Calculated properties

1. bare TiN(100), reaction MoCl5 → MoCl4* + Cl* at a full inhibitor layer of phenylphosphonic acid (bound by PhPO3H2 → PC6H6O3* + ½ H2; 4.5 per nm²), 1.78 nm² cell, gas at 10 Pa: transition-state theory on r2SCAN+rVV10 (remark: not checked against measurements; a product has no bond to the surface, and might desorb; each molecule is taken to wait as the bound ion; from a constrained structure, not a true saddle; the adsorbed precursor is ionized, so this holds only at about one per cell; the product can fall back, so it assumes a further step that takes 1 s; the top may be a constrained point on the way into the layer; with estimated vibrations) log10 of the net turnover frequency in s⁻¹ at 250 °C, neglecting competing reactions -2.9, log10 of the net turnover frequency in s⁻¹ at 400 °C, neglecting competing reactions -2.3, log10 of the net turnover frequency in s⁻¹ at 550 °C, neglecting competing reactions -4.0
2. amorphous HfO$_{2}$ with 6.7 OH/nm², reaction OctSH → C8H17S* + H* (by S-H scission; OctSH = 1-octanethiol), 2.39 nm² supercell: r2SCAN+rVV10 (remark: one patch of a glass that a learned potential made) q$_{Bader}$ of the reacting Hf atom at the transition state 2.69 e, q$_{Bader}$ of the reacting O atom at the transition state -1.23 e, q$_{Bader}$ of the reacting S atom at the transition state -0.55 e, q$_{Bader}$ of the reacting H atom at the transition state 0.47 e
3. amorphous SiO$_{2}$ with 4.1 OH/nm², bis(1-dimethylamino-2-propoxo)nickel adsorbed, supercell area 1.45 nm², p$_{gas}$ = 10 Pa: transition-state theory on ωB97M-V//r2SCAN+rVV10 (remark: not checked against measurements; one patch of a glass that a learned potential made; the slab has a lower form) log10 of the equilibrium fractional coverage of the molecular (non-dissociated) precursor state at 250 °C, ignoring its reactions 0.0
4. pristine Cu(111), reaction Ru(EtCp)2 → Ru(EtCp)* + EtCp* (Ru(EtCp)2 = bis(ethylcyclopentadienyl)ruthenium) at a full inhibitor layer of 1,2,4-triazole (bound by triazole → C2H2N3* + ½ H2; 5.4 per nm²), supercell area 1.48 nm², p$_{gas}$ = 10 Pa: transition-state theory on rev-vdW-DF2//r2SCAN+rVV10 (remark: not checked against measurements; a lower path may exist; from a constrained structure, not a true saddle; the inhibitors move aside, over an unknown barrier; with estimated vibrations) log10 of the forward rate constant from the adsorbed state (s⁻¹) at 250 °C -42.5
5. pristine W(110), AlCl3 adsorbed on a full inhibitor layer of butanethiol (bound by BuSH → C4H9S* + ½ H2; 6.1 per nm²), supercell area 1.48 nm², p$_{gas}$ = 10 Pa: transition-state theory on optB88-vdW//r2SCAN+rVV10 (remark: not checked against measurements; with estimated vibrations) log10 of the equilibrium fractional coverage of the molecular (non-dissociated) precursor state at 250 °C, ignoring its reactions -8.2
6. clean Mo(110) against amorphous Al$_{2}$O$_{3}$ bearing 7.2 F/nm², initial uptake of bis(ethylbenzene)molybdenum with no inhibitor, P$_{prec}$ = 10 Pa: transition-state theory on optB88-vdW//r2SCAN+rVV10 (no better than guessing on published processes) (remark: r2SCAN+rVV10 missed its lab check on sticking probabilities; first steps on ideal surfaces, not a film's selectivity; one patch of a glass that a learned potential made; the limits are for a further step that takes 1 s or no time; the slab has a lower form; this approach missed its lab check on selectivity; uptake on Mo(110) may be too high; uptake on fluorinated Al2O3 is rough) lower limit of log10 of the uptake rate on molybdenum (110) over that on fluorinated Al$_{2}$O$_{3}$ at 150 °C 0.0, upper limit of the common logarithm of the uptake rate on Mo(110) relative to fluorine-terminated Al$_{2}$O$_{3}$ at 150 °C 15.7
7. pristine Ru(0001), Si(NCO)4 adsorbed, 1.01 nm² supercell: RPBE//r2SCAN+rVV10 (remark: not checked against measurements) E$_{ads}$ of the molecule (negative = bound) 0.18 eV